Simulation summary

When Cmc2_1 ZrGeTe4 (010)/Fm-3m calcium fluoride (110) is calculated with r2SCAN+rVV10 with HSE06 band edges, the valence offset (film less substrate) is 4.44 eV and the conduction offset (film less substrate) is -4.42 eV.

When R-3m KNdS2 (10-14)/P4_2/mnm tin dioxide (101), fit 2 is calculated with r2SCAN+rVV10 with HSE06 band edges (remark: 4f levels left out), the valence offset (film less substrate) is 1.54 eV and the conduction offset (film less substrate) is 1.76 eV.

We ran r2SCAN+rVV10 with HSE06 band edges on P63/mmc YCuO2(11-20) on F-43m GaN(111)A and found that its valence offset (film less substrate) is 0.513 eV and its conduction offset (film less substrate) is 1.44 eV.

When Pnma NdBO3(101) on I4/mmm Ba2ZrS4(001) is calculated with r2SCAN+rVV10 with HSE06 band edges (remark: 4f levels left out), the valence offset (film less substrate) is -1.73 eV and the conduction offset (film less substrate) is 3.33 eV.

We ran r2SCAN+rVV10 with HSE06 band edges on Pnma YF3(010) on I4/mmm Ba2SnO4(001) and found that its valence offset (film less substrate) is -5.98 eV and its conduction offset (film less substrate) is -0.0832 eV.

We ran r2SCAN+rVV10 with HSE06 band edges on R-3m thorium(IV) nitride (0001)/F-43m zinc selenide (111)A and found that its valence offset (film less substrate) is -0.00833 eV and its conduction offset (film less substrate) is -0.115 eV.

When F-43m gallium antimonide (111)B/R-3 zinc metagermanate (0001), fit 2 is calculated with r2SCAN+rVV10 with HSE06 band edges, the valence offset (film less substrate) is 3.79 eV and the conduction offset (film less substrate) is -0.0600 eV.

We ran r2SCAN+rVV10 with HSE06 band edges on I4_1/amd zirconium silicate (110)/C2/m indium germanate (110) and found that its valence offset (film less substrate) is 0.274 eV and its conduction offset (film less substrate) is 2.89 eV.